We ran rev-vdW-DF2 on an ordered monolayer of the amine C6H7N (R-NH2 → RNH2*, R = phenyl) on clean rhodium (111) surface (Γ = 3.22 molecules nm⁻², 1/cell) (remark: not checked against measurements) and found that its average reaction energy per adsorbate (uncoated surface and gas as reference, negative = favourable) is -1.31 eV, its reaction energy per unit area relative to the uncoated surface and gas-phase molecules (negative = favorable) is -4.2 eV/nm² and its bare-substrate work function is 5.46 eV.
We ran rev-vdW-DF2 on an ordered monolayer of the thiol C10H5F17S (R-SH → RS* + H*, R = 1H,1H,2H,2H-perfluorodecyl, H* on a surface anion) on adsorbate-free rutile-type GeO<sub>2</sub>(110) (Γ = 3.74 molecules nm⁻², 2/cell) (remark: not checked against measurements; sensitive to the slab's thickness) and found that its average reaction energy per adsorbate (uncoated surface and gas as reference, negative = favourable) is -1.85 eV and its reaction energy per unit area relative to the uncoated surface and gas-phase molecules (negative = favorable) is -6.9 eV/nm².
When an ordered monolayer of the phosphonic acid C11H25O3P (R-PO(OH)2 → RPO3H* + ½ H2, R = undecyl) on bare NiAl(110) (3.46 molecules per nm², 2 per cell) is calculated with BEEF-vdW on rev-vdW-DF2 geometries (remark: not checked against measurements), the average reaction energy per adsorbate (uncoated surface and gas as reference, negative = favourable) is -2.77 eV and the bare-substrate work function is 4.91 eV.
We ran optB88-vdW on rev-vdW-DF2 geometries on an ordered monolayer of the amine C8H19N (R-NH2 → RNH2*, R = octyl) on clean tantalum (110) surface (Γ = 5.21 molecules nm⁻², 2/cell) (remark: not checked against measurements) and found that its average reaction energy per adsorbate (uncoated surface and gas as reference, negative = favourable) is -1.77 eV.
We ran optB88-vdW on rev-vdW-DF2 geometries on an ordered monolayer of the phosphonic acid C18H39O3P (R-PO(OH)2 → RPO3* + H2, R = octadecyl) on clean platinum (111) surface (Γ = 3.75 molecules nm⁻², 1/cell) (remark: not checked against measurements) and found that its average reaction energy per adsorbate (uncoated surface and gas as reference, negative = favourable) is -1.92 eV.
When an ordered monolayer of the carboxylic acid C12H22O2 (R-COOH → RCOO* + H*, R = undec-10-enyl, H* on a surface anion) on bare AlN(10-10) (2.59 molecules per nm², 2 per cell) is calculated with rev-vdW-DF2 (remark: not checked against measurements), the average reaction energy per adsorbate (uncoated surface and gas as reference, negative = favourable) is -5.26 eV and the reaction energy per unit area relative to the uncoated surface and gas-phase molecules (negative = favorable) is -13.6 eV/nm².
We ran r²SCAN+rVV10 on rev-vdW-DF2 geometries on an ordered monolayer of the carboxylic acid C8H8O2 (R-COOH → RCOO* + H*, R = benzyl, H* on a surface anion) on bare wurtzite ZnO(10-10) (3.98 molecules per nm², 2 per cell) (remark: not checked against measurements) and found that its average reaction energy per adsorbate (uncoated surface and gas as reference, negative = favourable) is -2.71 eV.
We ran BEEF-vdW on rev-vdW-DF2 geometries on an ordered monolayer of the sulfonic acid C4H10O3S (R-SO3H → RSO3* + H*, R = butyl, H* on a surface anion) on clean MgO(100) surface (Γ = 4.55 molecules nm⁻², 2/cell) (remark: not checked against measurements) and found that its average reaction energy per adsorbate (uncoated surface and gas as reference, negative = favourable) is -1.82 eV.
We ran BEEF-vdW on rev-vdW-DF2 geometries on an ordered monolayer of the carboxylic acid C12H24O2 (R-COOH → RCOO* + ½ H2, R = undecyl) on bare Au(111) (4.58 molecules per nm², 1 per cell) (remark: not checked against measurements; without the herringbone reconstruction) and found that its average reaction energy per adsorbate (uncoated surface and gas as reference, negative = favourable) is -0.19 eV and its bare-substrate work function is 5.34 eV.
When an ordered monolayer of the thiol C6H6S (R-SH → RS* + H*, R = phenyl, H* on a surface anion) on adsorbate-free α-Al<sub>2</sub>O<sub>3</sub>(1-102) (Γ = 4.11 molecules nm⁻², 2/cell) is calculated with r²SCAN+rVV10 on rev-vdW-DF2 geometries (remark: not checked against measurements), the average reaction energy per adsorbate (uncoated surface and gas as reference, negative = favourable) is -1.71 eV.
When an ordered monolayer of the carboxylic acid C9H18O2 (R-COOH → RCOO* + H*, R = octyl, H* on a surface anion) on adsorbate-free rutile-type SnO<sub>2</sub>(110) (Γ = 3.11 molecules nm⁻², 2/cell) is calculated with optB88-vdW on rev-vdW-DF2 geometries (remark: not checked against measurements; sensitive to the slab's thickness), the average reaction energy per adsorbate (uncoated surface and gas as reference, negative = favourable) is -3.25 eV.
When an ordered monolayer of the carboxylic acid C9H18O2 (R-COOH → RCOO* + ½ H2, R = octyl) on clean aluminum (111) surface (Γ = 4.15 molecules nm⁻², 2/cell) is calculated with r²SCAN+rVV10 on rev-vdW-DF2 geometries (remark: not checked against measurements; a thicker slab binds a little more weakly), the average reaction energy per adsorbate (uncoated surface and gas as reference, negative = favourable) is -2.35 eV.
We ran BEEF-vdW on rev-vdW-DF2 geometries on an ordered monolayer of the carboxylic acid C7HF5O2 (R-COOH → RCOO* + ½ H2, R = pentafluorophenyl) on clean ruthenium (0001) surface (Γ = 2.65 molecules nm⁻², 1/cell) (remark: not checked against measurements) and found that its average reaction energy per adsorbate (uncoated surface and gas as reference, negative = favourable) is -1.34 eV and its bare-substrate work function is 5.24 eV.
We ran BEEF-vdW on rev-vdW-DF2 geometries on an ordered monolayer of the carboxylic acid C19H38O2 (R-COOH → RCOO* + H*, R = octadecyl, H* on a surface anion) on bare RuO2(110) (3.4 molecules per nm², 2 per cell) (remark: not checked against measurements; r2SCAN+rVV10's magnetism here may be an artefact; without spin, though the layer may be magnetic) and found that its average reaction energy per adsorbate (uncoated surface and gas as reference, negative = favourable) is -3.12 eV.
We ran r²SCAN+rVV10 on rev-vdW-DF2 geometries on an ordered monolayer of the carboxylic acid C8H8O2 (R-COOH → RCOO* + ½ H2, R = benzyl) on clean copper (111) surface (Γ = 4.55 molecules nm⁻², 2/cell) (remark: not checked against measurements) and found that its average reaction energy per adsorbate (uncoated surface and gas as reference, negative = favourable) is -1.27 eV and its bare-substrate work function is 4.96 eV.
We ran rev-vdW-DF2 on an ordered monolayer of the carboxylic acid C12H24O3 (R-COOH → RCOO* + H*, R = 11-hydroxyundecyl, H* on a surface anion) on bare anatase TiO2(101) (5.17 molecules per nm², 2 per cell) (remark: not checked against measurements) and found that its average reaction energy per adsorbate (uncoated surface and gas as reference, negative = favourable) is -2.19 eV and its reaction energy per unit area relative to the uncoated surface and gas-phase molecules (negative = favorable) is -11.3 eV/nm².